First-principles data

SiH* on SiCl-precovered Mo(110), 7.1 SiCl nm⁻², A = 1.12 nm² | r2SCAN+rVV10//rev-vdW-DF2 (remark: the same calculation in rev-vdW-DF2 missed its lab check on clean surfaces) | formation energy (reference species: SiH4(g), H2(g)) -1.01 eV | weakening of adsorption relative to the clean surface (positive if weaker) 0.61 eV
interstitial O in amorphous InGaZnO4 (cooled at 3 K/ps), at a site where it rests at charge 0 as a peroxide ion, with O bonded to Ga at 1.92 Å, In at 2.22 Å, and O bonded to Ga at 1.94 Å, In at 2.14 Å, Fermi level at the conduction band minimum, against ½O2 | HSE (remark: a learned potential made the glass; not checked against measurements, and a related check on crystals missed; a single hole may be bound too weakly; one site in one model) | E_form, charge state -1 0.54 eV
CC(C)CHCHCC(ads) on Ru(10-15) | RPBE//rev-vdW-DF2 (remark: the same calculation in rev-vdW-DF2 missed its lab check) | formation energy (reference species: CH4(g), H2(g)) 9.56 eV
CH2C(O)CHC(CH2)O adsorbed on the Rh(111) surface precovered with 6.0 × 10^14 O atoms/cm², A = 1.01 nm² | r2SCAN+rVV10//rev-vdW-DF2 (remark: the same calculation in rev-vdW-DF2 missed its lab check on clean surfaces; the slab's lower magnetic state isn't used) | formation energy relative to CH4(g), H2O(g) and H2(g) 5.51 eV | weakening of adsorption relative to the clean surface (positive if weaker) 0.75 eV